Calculated properties

## methylated a-SiO2 representing SiOCH, with surface densities of 2.8 nm⁻² for Si-CH3 and 1.4 nm⁻² for OH, reaction C5H9O2* + H2 → tBuCOOH + H* at a full inhibitor layer of pivalic acid (bound by tBuCOOH + OH* → C5H9O2* + H2O; 0.7 per nm²), surface cell area 1.45 nm², p = 10 Pa
transition-state theory on rev-vdW-DF2//r2SCAN+rVV10 results
remark: r2SCAN+rVV10 missed its lab check on layers' densities and losses; one patch of a glass that a learned potential made; the slab may have a lower form
log10 of the net rate per site in s⁻¹ at 150 °C, ignoring competing reactions: -17.9
log10 of the net rate per site in s⁻¹ at 250 °C, ignoring competing reactions: -14.0
log10 of the net rate per site in s⁻¹ at 350 °C, ignoring competing reactions: -11.4
log10 of the net rate per site in s⁻¹ at 450 °C, ignoring competing reactions: -9.6